Within r²SCAN+rVV10, MoO$_2$(100) (P4$_2$/mnm) on a BeS(110) (F$\bar{4}$3m) substrate is found to have a minimum distance across the interface d$_{min}$ of 1.55 Å and an interface dipole Δ of -0.107 eV.